First-principles data

RPBE//r²SCAN+rVV10 gives the etch step (*Si)2(*SiCl)SiCl + HCl(g) → (*Si)2SiCl2 + *SiHCl (HCl breaking the Si-Si dimer bond; biaxially strained by -2%) on silicon (100) surface in the 2×1 reconstruction with one chlorine atom at each end of every dimer (simulation cell of 1.14 nm²) (remark: not checked against measurements) an adsorption energy of the pre-reaction complex (negative if exothermic) of 0.04 eV and an E(product) − E(separated reactants) of 1.11 eV.
rev-vdW-DF2//r²SCAN+rVV10 gives the reaction O-Si(SiCl3)Cl2* + H2O → O-Si(SiCl3)Cl(OH)* + HCl (co-reactant's ligand exchange; following O-H* + Si2Cl6 → O-Si(SiCl3)Cl2* + HCl; the grafted Si is bonded to one O of the surface; SiCl3 = trichlorosilyl) on non-crystalline SiO<sub>2</sub> with 4.1 surface OH per nm² (A = 1.45 nm² per surface cell) (remark: not checked against measurements; one patch of a glass that a learned potential made) a precursor-state adsorption energy before reaction (negative = bound) of -0.50 eV, a net reaction energy including product desorption, from separated reactants to separated products of -0.24 eV, a pre-desorption reaction energy, from separated reactants to adsorbed products of -0.50 eV and a desorption energy E<sub>des</sub> (gaseous product) of 0.26 eV.